First-principles data

r2SCAN predicts that CaS₃Sn₂ (space group P-3m1) has a hole effective mass m_h* harmonically averaged over directions of 0.207 m0.
r²SCAN+rVV10 gives Cs₃H₂I (space group P-3m1) a volume of 38.7 Å³ per atom.
r²SCAN+SOC gives Hf₂N₃V₂ (space group Imm2) a calculated VBM–CBM gap of 0.00 eV.
PBEsol+SOC gives SrScIr4 (space group F-43m) a D(E) averaged from about 0.2 eV below to about 0.2 eV above E_F of 0.926 states/eV per atom.
PBEsol predicts that NaPPtS₄ (space group I4/mcm) (at a pressure of 1.5 GPa) has a static k value of 8.2.
r²SCAN+rVV10 gives YNi (space group Pm-3m) (on the lattice of YPt) a magnetic moment per atom of 0.00 μ_B/atom.
BLYP gives AlGeHf₂Si (space group Imm2) a volume of 18.3 Å³ per atom.
HSE06 predicts that InMg₂NaS₃Se (space group Cm) has a density ρ of 2.945 g/cm3, a nearest-neighbor distance averaged over all atoms of 2.509 Å, a lattice constant a of 8.461 Å, a b-axis lattice constant of 8.564 Å, a c lattice constant of 7.001 Å and a β (conventional cell) of 126.5 °.
HSE06 gives Ti6Al3CN2 (space group C2/m) a Debye temperature from elastic constants of 719.7 K.
r2SCAN gives MgPbSn2Te4 (space group P2/m) (remark: doubtful: the gap is so narrow that the bands may be crossed or inverted) a calculated direct band gap of 0.564 eV.
PBEsol predicts that PbSe₅Sn₄ (space group R-3m) has a volume of 26.7 Å³ per atom.
PET-OMat-S (machine-learned potential) predicts that CaLaPdRh (space group C2) has a highest zone-center phonon frequency of the computed cell of 181.4 cm^-1.
HSE06 predicts that Cd₃MgSeTe₃ (space group P3m1) ([11-20] axis strained uniaxially by -1.5%) has a lattice constant a of 4.556 Å, a c lattice constant of 14.91 Å, a density ρ of 5.156 g/cm3, a nearest-neighbor distance averaged over all atoms of 2.753 Å, a shortest bond length from Cd to its first coordination sphere of 2.663 Å and a maximum first-shell Cd–neighbour separation r_max of 2.846 Å.
PBEsol+DMFT predicts that PdSiY₂ (space group Amm2) has a largest lasting magnetic moment of any d shell in the paramagnetic regime of 0.000 Bohr magnetons, a largest unscreened (instantaneous) d-shell local moment of 0.768 Bohr magnetons and a mass enhancement factor of 1.003.
HSE06 predicts that Br₄I₂Rb₂Te (space group I4/m) has a volume of 40.7 Å³ per atom.
PBEsol gives ZrTiSi (space group P-62m) a c33 of 200.6 GPa, a c44 of 108.7 GPa, a Hill-averaged Poisson ratio of 0.249, a polycrystalline longitudinal sound velocity of 6.997 km s⁻¹, a transverse acoustic velocity v_T in polycrystalline form of 4.043 km s⁻¹ and a Debye temperature from elastic constants of 518.0 K.